Calculated properties

GGA-PBE predicts that V_{P}^0 in LiPSe2 (Cc) (biaxially strained by +2.4% in the (100) plane (ordered-cell indices), supercell of 32 atoms) (remark: doubtful) has a total spin magnetic moment of the cell of 0.334 μ_B and a largest on-site spin moment of 0.066 μ_B.